First-principles data

r2SCAN on HSE06 geometries predicts that Ru on Al's site in wurtzite AlN (P63mc) (charge -1, spin 1, about C3v symmetry, nucleus: Al with 4 N at 1.85 to 1.92 Å, 2.92 Å from the atom with the most spin, mean of 3 alike) (remark: the ground state is unsure; the sign means little, as η is near 1) has a ²⁷Al CQ of -2.09 MHz.
r2SCAN on HSE06 geometries predicts that Al-site Mg complexed with Al-site Si in theta-aluminum oxide (charge +1, spin 1/2, on the Al site with 4 O at a mean 1.77 Å and the Al site with 6 O at a mean 1.93 Å, about C1 symmetry, nucleus: Al with 4 O at 1.73 to 1.83 Å, 1.83 Å from the atom with the most spin) (remark: HSE06, which gave the structure, may spread the hole too far) has a ²⁷Al CQ of 9.14 MHz and an atomic spin population (Voronoi partitioning) of -0.005 electrons.